Calculated properties

We ran GGA-PBEsol on the band of the symmetric C-H stretch of CH3 bonded to C (one mode per cell) at the reacting site after the step O-SiMe3* + ZnEt2 → O-ZnEt* + SiMe3Et (earlier: SiMe3(NMe2) binds at O-H and loses NMe2 as HNMe2) on α-cristobalite SiO2(101) slab bearing 4.9 single silanols (≡Si-OH) per square nanometer of surface (1.6 nm² surface cell) (remark: such values missed their lab check in r2SCAN+rVV10; the product may have lower forms) and found that its harmonic vibrational frequency is 2939 cm^-1.
When the band of the symmetric Ge-H stretch of GeH3 bonded to Ge (2 modes per cell) at the reacting site after the step Ge2H6(g) → GeH3* + GeH3* (at two bonded surface atoms (bare Ge and bare Ge)) on otherwise H-passivated (110) surface of Si (1.3 nm² surface cell) is calculated with rev-vdW-DF2 (remark: the product may have lower forms), the intensity-weighted band centre (harmonic) is 2032 cm^-1.
When the band of the bend of OH bonded to two Zn (mixed with the bend of OH bonded to Ga; the higher in wavenumber of 2 such; one mode per cell) at the reacting site after the step O-H* + O-ZnEt* → (O)2Zn* + C2H6 (earlier: ZnEt2 binds at O-H and loses Et as C2H6) on a-InGaZnO4 surface at a coverage of 6.9 OH/nm² (1.2 nm² surface cell) is calculated with rev-vdW-DF2 (remark: such values missed their lab check in r2SCAN+rVV10; one small patch, and a learned potential made the glass; the product may have lower forms), the harmonic vibrational frequency is 922 cm^-1.
We ran rev-vdW-DF2 on the band of the symmetric Mo-O stretch of O bonded to Hf and Mo (one mode per cell) at the reacting site after the step O-MoO2Cl* + H2O → O-MoO2(OH)* + HCl (earlier: MoO2Cl2 binds at O-H and loses Cl as HCl) on hydroxylated monoclinic HfO2(-111), with 2.3 terminal OH and 2.3 bridging OH per nm² (1.3 nm² cell) (remark: such values missed their lab check in r2SCAN+rVV10; the product may have lower forms) and found that its harmonic vibrational frequency is 854 cm^-1.
When the N-Fe pair (N_i–Fe_Ga) in wurtzite GaN (P63mc) (charge 0, Cs symmetry, local vibrational mode: the 3rd highest of 4, in a phonon gap) is calculated with HSE06 at r2SCAN's lattice (remark: its lab check passed, but had no case like this), the harmonic frequency is 452 cm^-1.
We ran HSE on the Ga-C pair (GaGe–CGe) in diamond-cubic Ge (Fd-3m) (at the measured lattice, charge -1, C3v symmetry, local vibrational mode: the 2nd highest of 2) and found that its harmonic frequency calculated in the 64-atom host supercell with one k-point is 543 cm^-1.
We ran r2SCAN+rVV10 on a gain peak (mostly the symmetric C-H stretch of CH3 bonded to O) in the infrared difference spectrum (after less before, reacting groups only, field normal to the surface, 20 cm-1 line width) of the step MeOH → OMe* + H* (MeOH dissociates at a bond to H) on Ru(0001), with a quarter layer of O in hcp hollows (2×2) (1.0 nm² cell) (remark: such values missed their lab check in r2SCAN+rVV10; the product may have lower forms) and found that its harmonic vibrational frequency is 3007 cm^-1.
When the band of the bend of CH bonded to two C and Ir (mixed with the C-C stretch of CH bonded to two C and Ir; the 3rd highest in wavenumber of 6 such; 2 modes per cell) at the reacting site after the step RuCp2 → Ru(C5H5)* + C5H5* on Ir(111) surface with a (2×2) overlayer of O in fcc hollows at 0.25 ML coverage (1.0 nm² surface cell) is calculated with GGA-PBEsol (remark: such values missed their lab check in r2SCAN+rVV10; the product may have lower forms), the intensity-weighted band centre (harmonic) is 1222 cm^-1.
When the band of the C-C stretch of CH3 bonded to C (mixed with the rock of CH3 bonded to C; the highest in wavenumber of 3 such; 4 modes per cell) at the reacting site after the step Hf(NEtMe)4 → Hf(NEtMe)3* + NEtMe* on bare β-Si3N4(0001) (1.5 nm² cell) is calculated with rev-vdW-DF2 (remark: such values missed their lab check in r2SCAN+rVV10; the product may have lower forms), the intensity-weighted band centre (harmonic) is 1038 cm^-1.
When the band of the C-C stretch of CH2 bonded to two C (mixed with the bend of CH bonded to two C and Ru; one mode per cell) at the reacting site after the step Ru(chd)(CO)3 → Ru(chd)(CO)2* + CO (chd = 1,3-cyclohexadiene) on hydroxylated α-Al2O3(0001) surface with 15.3 bridging OH groups per nm² (1.4 nm² surface cell) is calculated with r2SCAN+rVV10 (remark: such values missed their lab check in r2SCAN+rVV10; the product may have lower forms), the harmonic vibrational frequency is 890 cm^-1.